Calculated properties

r2SCAN+rVV10 run on Pm-3m VIr3(111) on I4/mcm CoSn2(110) finished: ideal work of separation = 3.17 J m-2, closest atomic contact across the interface = 2.64 Å, ΔΦ (VIr3 relative to CoSn2) = 1.04 eV
r2SCAN+rVV10 run on cubic TmMg(100)/orthorhombic La2TiO5(010) (remark: this method failed a lab check: work of separation) finished: ideal work of separation = 1.88 J m-2
r2SCAN+rVV10 run on tetragonal IrO2(110)/cubic CoAl(100) finished: ideal work of separation = 4.30 J m-2, closest atomic contact across the interface = 1.72 Å, ΔΦ (IrO2 relative to CoAl) = 2.01 eV
r2SCAN+rVV10 run on bilayer SnI2 finished: W_sep = 0.185 J m-2, interlayer sliding stiffness = 8.79 GPa/nm, interlayer gap d_gap (nucleus to nucleus) = 3.33 Å
r2SCAN+rVV10 run on Cmcm Sr2Ta2O7(010) on F-43m AlAs(110) finished: ideal work of separation = 1.17 J m-2, closest atomic contact across the interface = 1.89 Å, interface dipole barrier = -2.10 eV
r2SCAN+rVV10 run on P42/m La2Pd2O5(110) on P42/mnm SnO2(101) finished: ideal work of separation = 1.77 J m-2, closest atomic contact across the interface = 2.08 Å, interface dipole barrier = -2.13 eV
r2SCAN+rVV10 run on tetragonal TiGa3(001)/cubic Cu3NbS4(110), fit 3 (remark: this method failed a lab check: work of separation) finished: ideal work of separation = 1.55 J m-2
r2SCAN+rVV10 run on Fm-3m Xe(110) on Fm-3m CaSe(100), fit 2 finished: ideal work of separation = 0.146 J m-2, closest atomic contact across the interface = 3.49 Å, interface dipole barrier = -0.246 eV
r2SCAN+rVV10 run on Os(0001) on TiO2-ended SrTiO3(001) (cubic perovskite structure) (remark: this method failed a lab check: a work of adhesion's change between two substrates) finished: ideal work of separation = 1.75 J m-2, adhesion work (no more than twice the surface energy of the metal) = 1.75 J m-2, contact angle = 121 deg
r2SCAN+rVV10 run on P63/mmc NbSe2(0001) on Fd-3m ZrW2(111) finished: ideal work of separation = 2.64 J m-2, closest atomic contact across the interface = 2.50 Å, ΔΦ (NbSe2 relative to ZrW2) = 2.29 eV
r2SCAN+rVV10 run on trigonal MgCl2(0001)/cubic Ge(111), fit 2 finished: ideal work of separation = 0.192 J m-2, closest atomic contact across the interface = 3.49 Å, interface dipole barrier = -0.188 eV
r2SCAN+rVV10 run on hexagonal AuSn(10-10)/trigonal La2O2S(0001) (remark: this method failed a lab check: work of separation) finished: ideal work of separation = 0.578 J m-2
r2SCAN+rVV10 run on P21/c SrBiO3(010) on Fm-3m CaS(100) finished: ideal work of separation = 0.901 J m-2, closest atomic contact across the interface = 1.68 Å, interface dipole barrier = 0.230 eV
r2SCAN+rVV10 run on hexagonal NbAu2(10-11)/cubic NiAl(110) finished: ideal work of separation = 3.15 J m-2, closest atomic contact across the interface = 2.49 Å, ΔΦ (NbAu2 relative to NiAl) = -0.143 eV
r2SCAN+rVV10 run on monoclinic YNbO4(22-1)/orthorhombic Cu3PSe4(010) finished: ideal work of separation = 0.638 J m-2, closest atomic contact across the interface = 2.02 Å, interface dipole barrier = -0.235 eV
r2SCAN+rVV10 run on hexagonal BN(0001)/trigonal GaPO4(0001) finished: ideal work of separation = 0.620 J m-2, closest atomic contact across the interface = 1.57 Å, interface dipole barrier = -2.09 eV